Calculated properties

PBE predicts that monoclinic Zr3TiGaAl3 (No. 6) has an average nearest-neighbor distance around Ti (CN = 12) of 2.922 angstrom and an average nearest-neighbor distance around Zr (CN = 12) of 2.984 angstrom.